| Compound | Symmetry | Method | Result |
|---|---|---|---|
| BaMgIn11 | C2/m | r²SCAN | resistivity times mean free path along worst axis 16.3 ×10⁻¹⁶ Ω m² |
| LaZrTaN$_3$ | P2$_1$/m | r²SCAN | resistivity times mean free path along worst axis 37.4 ×10⁻¹⁶ Ω m² |
| Sr2Rh2Cu3 | C2/m | r²SCAN | resistivity times mean free path along worst axis 43.5 ×10⁻¹⁶ Ω m² |
| Nb4VB6 | Cmmm | r²SCAN | resistivity times mean free path along worst axis 15.9 ×10⁻¹⁶ Ω m²; spin polarisation of current -1 % |
| Y$_3$Ru$_3$Zn$_8$ | Immm | r²SCAN | resistivity times mean free path along worst axis 32.4 ×10⁻¹⁶ Ω m² |
| CaY$_5$Sb$_6$ | C2/m | r2SCAN+rVV10 | resistivity times mean free path along worst axis 43.3 ×10⁻¹⁶ Ω m² |
| YFeB2 | Pnma | r²SCAN | resistivity times mean free path along worst axis 105 ×10⁻¹⁶ Ω m² |
| BiSn$_4$Se$_7$ | Cm | r2SCAN+rVV10 | resistivity times mean free path along worst axis 171 ×10⁻¹⁶ Ω m² |
| Ta$_4$CrMn$_3$ | P4/mmm | r²SCAN | resistivity times mean free path along worst axis 20.6 ×10⁻¹⁶ Ω m²; spin polarisation of current -10 % |
| Ba2Mg17 | R-3m | r²SCAN | resistivity times mean free path along worst axis 23.5 ×10⁻¹⁶ Ω m² |
| La$_3$Au$_8$Ga$_3$ | C2/m | r²SCAN | resistivity times mean free path along worst axis 33.1 ×10⁻¹⁶ Ω m² |
| AgAu$_2$Bi | P4/mmm | r²SCAN | resistivity times mean free path along worst axis 14.0 ×10⁻¹⁶ Ω m² |
| Mo$_2$NiRh$_6$ | C2/m | r²SCAN | resistivity times mean free path along worst axis 12.5 ×10⁻¹⁶ Ω m² |
| Pd5HgP | P4/mmm | r²SCAN | resistivity times mean free path along worst axis 14.8 ×10⁻¹⁶ Ω m² |
| Hf$_4$Sn$_2$CN | P-3m1 | r²SCAN | resistivity times mean free path along worst axis 38.1 ×10⁻¹⁶ Ω m² |
| RhPtSb$_2$ | P-3m1 | r²SCAN | resistivity times mean free path along worst axis 12.4 ×10⁻¹⁶ Ω m² |